Simulation summary

aqueous [Sn(H2PO4)2(H2O)], distorted trigonal pyramidal, singlet, ligand bound by 2 phosphoryl O, protonated at phosphoryl O ×4; ligand, in any protonation state: phosphate
functional: B3LYP-D4/C-PCM with no outer waters
d_min(Sn–Ophosphoryl): 2.160 Å
maximum Sn–O_phosphoryl distance: 2.179 Å
distance between tin and the coordinated water oxygen: 2.338 Å

[Sn(C2H6O7P2)(OH)(H2O)]⁻ in aqueous solution, distorted seesaw, singlet, ligand bound by 2 phosphoryl O, protonated at alcohol O and phosphoryl O ×2; ligand, in any protonation state: 1-hydroxyethane-1,1-diphosphonate
functional: B3LYP-D4/C-PCM with no outer waters
d_min(Sn–Ophosphoryl): 2.195 Å
maximum Sn–O_phosphoryl distance: 2.264 Å
bond distance between tin and the hydroxyl oxygen: 2.162 Å
distance between tin and the coordinated water oxygen: 2.703 Å